Simulation summary

PBEsol gives the (100) surface of BaNi2Si in Pmmn (4.0 Å film) a workfunction of 2.96 eV.

r2SCAN+SOC predicts that the Ti2IrGe2 (0 0 1) surface in C2/m, no. 12 (film 8.4 angstroms in thickness) has a workfunction of 4.16 eV.

GAM gives the ScAgGa (11-20) surface in P63/mmc, no. 194 (film 8.9 angstroms in thickness) a workfunction of 3.99 eV.

PBEsol gives the (10-10) surface of V2GaC in P63/mmc (7.5 Å film) a workfunction of 4.14 eV.